According to r2SCAN, an In atom (bonded to 6 O; 3.87 Å from the defect) at an O vacancy holding two H (charge +2; as one H on metal and a hydroxyl; the missing O was bonded to 2 In and 1 Ga; nearest metals Ga at 1.9 Å, In at 2.0 Å, In at 2.3 Å, Ga at 3.3 Å and Zn at 3.6 Å) in melt-quenched amorphous InGaZnO4 (quench rate 3 K/ps) (remark: such values missed their lab check, which had only other elements; a learned potential made the glass) has a ¹¹⁵In quadrupolar coupling constant C_Q of 193 MHz and an electric-field-gradient (EFG) asymmetry η of 0.21.